Computed values

* HfPdNiAl (#187), neutral Al antisite on the Pd site (Al_Pd), calculated in a cell of 32 atoms: optB88-vdW density of states within about 0.4 eV of the Fermi level 0.529 states/eV per atom
* Ti2MoCo (#225), substitutional Sc on the Ti site (Sc_Ti), sublattice concentration 1/16: HSE06 density of states within about 0.4 eV of the Fermi level 0.542 states/eV per atom
* Pt2ZnAu (#15): PBEsol density of states within about 0.4 eV of the Fermi level 0.501 states/eV per atom, shear modulus (Hill average) 38.37 GPa, Young's modulus (Hill average) 108.5 GPa, highest zone-centre vibration of the computed cell 184.1 cm⁻¹, energy of mixing from PtZn and PtAu in the Pmmn structure -18.93 meV/atom, Poisson's ratio (Hill average) 0.414
* Sn2ReWS6Se2 (#8): r2SCAN+D3(BJ) density of states within about 0.4 eV of the Fermi level 0.253 states/eV per atom, energy of mixing from SnWS3Se and SnReS3Se in the C2/m structure -0.394 meV/atom
* LaCo2BP (#107), neutral B antisite on the P site (B_P), calculated in a cell of 25 atoms: HSE06 density of states within about 0.4 eV of the Fermi level 0.370 states/eV per atom
* Hf3ZrNb2N6 (#187): MS-PBEl density of states within about 0.4 eV of the Fermi level 0.327 states/eV per atom
* BaMgCu2Si2 (P-3m1), Zn substituting for Cu, 12.5% Zn: r2SCAN density of states within about 0.4 eV of the Fermi level 0.402 states/eV per atom
* Zr2PdAu3 (#99), substitutional Cd on the Pd site (Cd_Pd), sublattice concentration 1/4: r2SCAN-L density of states within about 0.4 eV of the Fermi level 0.507 states/eV per atom
* Hf3Cu4Si4 (#12), neutral Si vacancy defect (Vac_Si) (9-fold site), calculated in a cell of 33 atoms: r2SCAN density of states within about 0.4 eV of the Fermi level 0.364 states/eV per atom
* delta′-niobium(III) nitride (#194), substitutional In on the Nb site (In_Nb), sublattice concentration 1/18: HSE06 density of states within about 0.4 eV of the Fermi level 0.207 states/eV per atom
* UBiTe (#129), neutral U vacancy defect (Vac_U), calculated in a cell of 24 atoms: r2SCAN density of states within about 0.4 eV of the Fermi level 0.970 states/eV per atom, spin polarisation near the Fermi level 80.01 %, net spin moment of the cell 17.79 μB, largest spin moment on one atom 2.580 μB
* HfNbPt14 (#65): AM05 density of states within about 0.4 eV of the Fermi level 0.879 states/eV per atom
* HfTaNb2S8, substitutional Te on the S site (Te_S) (next to 2 Nb and 1 Ta) in a sheet, sublattice concentration 1/24: r2SCAN+SOC density of states within about 0.4 eV of the Fermi level 0.367 states/eV per atom
* NiCu4 (#139), neutral Cu vacancy defect (Vac_Cu) (next to 8 Cu and 4 Ni), calculated in a cell of 25 atoms: LDA density of states within about 0.4 eV of the Fermi level 0.696 states/eV per atom
* LaMn2BSi2 (#123), neutral Si antisite on the Mn site (Si_Mn), calculated in a cell of 24 atoms: PBEsol density of states within about 0.4 eV of the Fermi level 0.586 states/eV per atom, spin polarisation near the Fermi level -9.92 %, net spin moment of the cell 2.141 μB, largest spin moment on one atom 0.820 μB
* Hf2ZrNbS8 (#156), substitutional N on the S site (N_S) (site 1 of 8), sublattice concentration 1/24: rVV10 density of states within about 0.4 eV of the Fermi level 0.321 states/eV per atom